Calculated properties

At the DFT (r2SCAN) level, a neutral Mn vacancy in Sr2MnFeO6 (P4/mmm) (40-atom cell) shows a DOS near E_F (about ±0.4 eV) of 0.305 states/eV per atom, a net spin magnetization integrated over the cell of 21.19 Bohr magnetons and a maximum local spin moment of 3.167 Bohr magnetons.
At the HISS level, monoclinic BaAgBiSe₃ (#11) shows a computed minimum vertical band gap of 1.838 eV.
According to DFT (r2SCAN), Ru on the Pd site in L12 FePd₃ (#221) (1 out of 24) (remark: doubtful: it includes the strain energy of another functional's geometry) has a substitution energy of 1.0 eV.
According to r²SCAN+rVV10, orthorhombic BiAsS₃(001) (#62) (13.0-Å-thick slab) has an EA of 4.5 eV.
According to DFT (r2SCAN), monoclinic Au₄Cu₂Zn₃(001) (#12) (5.9-Å-thick slab) has a mean NN distance of 2.640 angstrom, a z_max − z_min of the slab's atomic positions of 3.727 angstrom and a closest atom–atom distance of 2.635 angstrom.
At the DFT (PBEsol) level, a neutral Mn-on-Ge antisite (site 1 of 3) in tetragonal La₂Cu₃MnGe₄ (#115) (30-atom cell, chemical potentials of the pure elements) shows a defect formation energy of 1.5 eV.
At the DFT (r2SCAN) level, MgAu5As (P4/mmm) shows a lattice parameter along the a axis of 4.136 angstrom and a length of lattice vector c of 7.602 angstrom.
At the DFT (PBEsol) level, a neutral As-on-Sb antisite (next to 4 Al) in monoclinic InAl₃AsSb₃ (#6) (32-atom cell, chemical potentials of the pure elements) shows a defect formation energy of -0.3 eV.
At the DFT (PBEsol) level, tetragonal ScGeO(100) (#129) (3.7-Å-thick slab) shows an E_vac − E_F of 4.2 eV.
According to DFT (PBEsol), monoclinic Pt₂GaSi (#11) (remark: without LO-TO splitting) has an ω_max(Γ) of 401 1/cm.
According to SevenNet-l3i5 (machine-learned potential), the (11-20) surface of In2Al2N3P (P3m1) (5.1 Å film) has a surface energy γ of 0.7 J/m².
At the optB88-vdW level, Pt substituting for Be in zinc-blende BeSe (F-43m) (1 in 27) shows a net spin magnetization integrated over the cell of 1.956 Bohr magnetons and a maximum local spin moment of 0.760 Bohr magnetons.
According to PET-OMat-S (machine-learned potential), S on the P site in chalcopyrite CdGeP₂ (1 out of 16) has a substitution energy of -0.1 eV.
According to DFT (PBEsol), Cs2RhF4Cl2 (I4/mmm) has a computed bandgap energy of 0.0 eV.
At the hybrid DFT (HSE06) level, Ce on the Sr site in infinite-layer SrCuO₂ (#123) (1 out of 8) (remark: doubtful) shows a DOS near E_F (about ±0.4 eV) of 0.119 states/eV per atom.
According to r²SCAN+D3(BJ), monoclinic Ba₂AgIn₂ (#12) has a DOS near E_F (about ±0.4 eV) of 0.525 states/eV per atom.